Simulation summary

[HSE06-D3(BJ)//r²SCAN+rVV10] a-SiO2 with an OH site density of 4.1 sites/nm², reaction O-[C4H12NSi]* + Hf(NO3)4 → O-Hf(NO3)3* + [C4H12NSi]NO3 at a full inhibitor layer of bis(dimethylamino)dimethylsilane (bound by SiMe2(NMe2)2 + H* → SiC4H12N* + C2H7N; 2.1 per nm²), less one molecule per cell,, 1.45 nm² supercell (remark: not checked against measurements; one patch of a glass that a learned potential made; the reference layer relaxed to a lower form; the slab has a lower form): TS energy relative to separated reactants = 1.38 eV, activation barrier relative to the adsorbed state = 2.19 eV, final-state energy with products adsorbed, relative to reactants at infinite separation = 0.05 eV, overall energy change of reaction from isolated reactants to isolated products = 1.05 eV
[optB88-vdW//r²SCAN+rVV10] bare Ru(0001) slab, reaction HfCp(NMe2)3 → Hf(C5H5)(NMe2)2* + NMe2* (HfCp(NMe2)3 = (cyclopentadienyl)tris(dimethylamido)hafnium) at a full inhibitor layer of thiophene (bound by thiophene → C4H4S*; 2.5 per nm²), 1.57 nm² supercell (remark: not checked against measurements): TS energy relative to separated reactants = 1.35 eV, activation barrier relative to the adsorbed state = 2.46 eV, change in transition-state energy due to the inhibitor (inhibited − uninhibited, most favorable site on each) = 3.06 eV, final-state energy with products adsorbed, relative to reactants at infinite separation = 0.69 eV
[ωB97M-V//r²SCAN+rVV10] β-Si3N4(0001) with 6.0 OH and 6.0 NH per nm², carrying the product of Ru(dmbd)(CO)3 → Ru(dmbd)(CO)2* + CO, reaction Ru(dmbd)(CO)2* + H2 → Ru(dmbd)(CO)(H2)* + CO, 1.50 nm² supercell (remark: not checked against measurements; the reference surface relaxed to a lower form; the slab has a lower form): TS energy relative to separated reactants = 1.36 eV, largest step barrier relative to a minimum on the path = 1.63 eV, final-state energy with products adsorbed, relative to reactants at infinite separation = 0.94 eV, overall energy change of reaction from isolated reactants to isolated products = 1.06 eV, desorption energy E_des of the gas-phase product = 0.13 eV
[r²SCAN+rVV10] bare W(110), reaction Ru(EtCp)2 → C14H17Ru* + H* (by C-H scission; Ru(EtCp)2 = bis(ethylcyclopentadienyl)ruthenium) at a full inhibitor layer of ethanol (bound by EtOH → C2H5O* + ½ H2; 6.7 per nm²), 1.48 nm² cell (remark: not checked against measurements; an unconfirmed saddle): TS energy relative to separated reactants = 1.59 eV, activation barrier relative to the adsorbed state = 2.24 eV, change in transition-state energy due to the inhibitor (inhibited − uninhibited, most favorable site on each) = 5.61 eV